Task: estimate the r2SCAN result for a Si dangling bond (backed by two Si and one Ge, a model of the Pb1 centre) with added S near the interface of SiO2 on Si0.75Ge0.25(001) strained to Si (1.0 Å into the Si0.75Ge0.25 from interface 1) (remark: one site in one model; a lower structure may be missing; the passivant also bonds to other atoms; its rebonding leaves an atom further out short of a bond; its depth differs with its charge; the same calculation in HSE06 missed its lab check).
Answer: Fermi level position above the Si0.75Ge0.25 VBM where the stable charge state changes between 0 and -1 0.56 eV

Task: estimate the HISS result for Zn on Si's site near the interface of pseudomorphic Si0.75Ge0.25 on Si(001) (2.0 Å into the Si0.75Ge0.25 from interface 1, at a site bonded to 4 Si) (remark: one site in one model; the same calculation in HSE06 missed its lab check).
Answer: Fermi level position above the Si0.75Ge0.25 VBM where the stable charge state changes between 0 and -1 0.08 eV and Fermi level position above the Si0.75Ge0.25 VBM where the stable charge state changes between -1 and -2 0.54 eV

Q: What does r2SCAN give for a complex of one oxygen vacancy and 2 hydrogen atoms near the interface between HfO2/SiO2 and Si0.75Ge0.25(001) strained to the Si lattice (1.3 Å into the amorphous SiO2 from interface 1, the upper (001) face of Si0.75Ge0.25 against SiO2) (remark: one site in one model; one charge is only metastable; the same calculation in HSE06 missed its lab check)?
A: The Fermi level position above the Si0.75Ge0.25 VBM where the stable charge state changes between +2 and 0 is -1.35 eV.